Simulation summary

[EAM (force field)] Co4Pd4PtNi4 in I4/m: arithmetic mean of the Voigt and Reuss shear moduli = 51.79 GPa, Young's modulus (Voigt–Reuss–Hill average) = 141.6 GPa, stiffness matrix element C11 = 222.1 GPa, stiffness matrix element C12 = 147.9 GPa, stiffness matrix element C13 = 162.2 GPa, stiffness matrix element C33 = 214.3 GPa
[DFT-r2SCAN] Fe11Si5 in Pm-3m, Cu substituting for Fe (next to 3 Fe and 5 Si), 1 in 22: lattice parameter along the a axis = 5.545 Å, average nearest-neighbor distance at the 8-coordinate dopant site = 2.462 Å, relative change in volume per atom = 0.514 %
[DFT-r2SCAN] ordered Hg₀.₅Zn₀.₅Se in Cm, no. 8, (010) slab, thickness t = 4.1 Å: VBM depth below vacuum = 5.8 eV
[DFT-r2SCAN] ZnCuPdLa in R3m, no. 160: lattice parameter along the a axis = 4.359 Å, c-axis lattice parameter = 14.62 Å
[DFT-PBEsol] Au5In9Sn in Cm, Zn substituting for Au (site 1 of 5), 1 in 15: substitution energy E_sub = 0.9 eV
[HSEsol] PtBaN in P4₂/mmc, no. 131, Au_Pt defect, 1 out of 8: electronic DOS in a window of about ±0.4 eV centered on the Fermi energy = 0.261 states/eV per atom
[DFT-r2SCAN] Sc₅GeSe₅ in C2/m, no. 12: avg. distance from Se to its 4 NNs = 2.725 Å
[MGGAC] normal spinel magnesium aluminium oxide, Ge_Al defect, 1 out of 16: total magnetization of the cell = 0.996 Bohr magnetons, largest atomic spin magnetic moment = 0.374 Bohr magnetons
[DFT (LDA)] Cr4SbSe8 in R-3m: electronic DOS in a window of about ±0.4 eV centered on the Fermi energy = 0.468 states/eV per atom, spin polarization near the Fermi level = 87.80 %, largest atomic spin magnetic moment = 3.385 Bohr magnetons
[DFT-HSE06] Fe₂Si (diiron silicide) in P3̄m1, no. 164: electronic DOS in a window of about ±0.4 eV centered on the Fermi energy = 0.361 states/eV per atom, spin polarization near the Fermi level = -28.87 %, largest atomic spin magnetic moment = 2.966 Bohr magnetons
[DFT-HSE06] Ta₂TiSi₂ in P4/mbm, no. 127, Ge_Si defect, 1 out of 12: electronic DOS in a window of about ±0.4 eV centered on the Fermi energy = 0.232 states/eV per atom
[MACE-MPA-0 (machine-learned potential)] PdPtTe₄ in C2/m, no. 12: heat of formation = -0.4 eV atom⁻¹